Computed values

r2SCAN+rVV10 gives the etch step (*Ge)(*Si)(*SiH)GeF + HF(g) + H2O(g) → (*Ge)(*Si)GeF2 + *SiH2 + H2O(g) (HF breaking the Ge-Si dimer bond, with H2O as the proton's relay) on (100)-oriented Si$_{0.5}$Ge$_{0.5}$ with a 2×1 surface whose dimer atoms each carry one H (at the Ge that starts bonded to F at 1.77, Si at 2.40, Si at 2.46 and Ge at 2.44 Å, whose 2.46 Å bond breaks, 1.22 nm² cell) (remark: its k-points omit Γ, so the gap may be too wide; one random arrangement of the alloy) a highest occupied level of the slab relative to the vacuum level before reaction of -5.38 eV, an energy of the lowest unoccupied state of the initial slab, referenced to vacuum of -3.73 eV and a slab HOMO energy vs. vacuum after reaction, with any gas-phase product removed of -5.42 eV.

r2SCAN+rVV10 gives the reaction O-H* + Ge(OEt)4 → O-Ge(OEt)3* + EtOH (first ligand exchange) on α-cristobalite SiO$_2$(101) slab with 4.9 single Si–OH groups per square nanometer of surface (1.63 nm² cell) a slab HOMO energy vs. vacuum after reaction (any gas-phase product removed) of -7.06 eV, a post-reaction slab LUMO (vs. vacuum, any volatile product removed) of -1.18 eV and an outward dipole moment change Δμ per cell after the reaction step, relative to the surface before it, excluding any gas-phase product of 0.52 e Å.